First-principles data

Crystal & Case & Method & Remark & Result \\
\hline
*CH$_2$CHCHC → *CHCHCHC + *H over Ir(100) & - & harmonic transition-state theory on RPBE//rev-vdW-DF2 & - & log10 k$_{fwd}$ (s⁻¹) at 200 °C 10.7; log10 k$_{fwd}$ (s⁻¹) at 300 °C 11.1; log10 k$_{fwd}$ (s⁻¹) at 400 °C 11.4; lg(k$_{rev}$/s⁻¹) at 300 °C, site-normalised, unit coverages 7.4 \\
reaction Ru(PhEt)(chd)* + O* → Ru(cyclo[C(CHCH3)CHCHCHCHCH])(chd)* + OH* on Ru(10-11) & PhEt: ethylbenzene, chd: 1,3-cyclohexadiene & harmonic transition-state theory on RPBE//rev-vdW-DF2 & an adsorbed state has a lower form, perhaps behind a barrier & log10(k$_f$/s⁻¹) at 200 °C, per site at unit coverages -3.9; log10(k$_f$/s⁻¹) at 300 °C, per site at unit coverages -0.9; log10(k$_f$/s⁻¹) at 400 °C, per site at unit coverages 1.2 \\
*C$_2$H$_2$ + *O → *CHC + *OH on Rh(100) & - & harmonic transition-state theory on RPBE//rev-vdW-DF2 & - & log10(k$_f$/s⁻¹) at 200 °C, per site at unit coverages 0.2; log10(k$_f$/s⁻¹) at 300 °C, per site at unit coverages 2.4; log10(k$_f$/s⁻¹) at 400 °C, per site at unit coverages 3.9; lg(k$_{rev}$/s⁻¹) at 300 °C, site-normalised, unit coverages 2.1 \\